Simulation summary

1. Ta_5 adsorbed on F-covered α-cristobalite SiO2(101) (4.9 F/nm²), lowest form found, unreacted with the surface: r2SCAN+rVV10 (remark: this method missed its lab check; rests on an intact structure that is metastable against reacting with the surface; the program warned about an electronic state) per-atom dissociation energy of the supported cluster into isolated adatoms 4.68 eV, dissociation energy for loss of one atom as an isolated adatom 6.25 eV, E/atom above the bulk metal 3.40 eV, binding energy per atom relative to free atoms (positive = bound) 4.91 eV, E_frag (3 + 2 atoms, fragments adsorbed) 6.69 eV